Simulation summary

Q: What does DFT (r2SCAN) give for Y3InN (space group Pm-3m) (on the lattice of Y3TiN)?
A: The longitudinal speed of sound in a polycrystal is 5.563 km/s, the transverse speed of sound in a polycrystal is 3.423 km/s and the elastic Debye temperature is 398.9 K.

Q: What does DFT (r2SCAN) give for Mn4GaTl (space group Cmmm) (remark: doubtful)?
A: The lattice constant b is 10.45 Å.

Q: What does hybrid DFT (HSE06) give for N2PU2 (space group I4/mmm, no. 139)?
A: The calculated band gap is 0.00 eV.

Q: What does DFT-PBEsol give for Co3NiPd2Pt2 (space group I-4m2, no. 119) ((100)-plane biaxial strain: +0.75%)?
A: The volume is 12.9 Å³ per atom.

Q: What does DFT (LDA) give for ClH2I3LaSc (space group P3m1, no. 156)?
A: The mean electron mass is 1.77 electron masses.

Q: What does DFT (r2SCAN) give for Ca2CuFeO4 (space group C2/m, no. 12) (at 4.5 GPa)?
A: The net moment is 0.00 μB per atom.

Task: estimate the MACE-MPA-0 (machine-learned potential) result for CrIr5V4 (space group P4/mmm, no. 123).
Answer: bulk modulus 270 GPa

Task: estimate the r²SCAN+rVV10 result for Ge4NiPd2 (space group R-3m, no. 166) (fixed Pd2NiSn4 cell).
Answer: density of states within about 0.2 eV of the Fermi level 0.499 states/eV per atom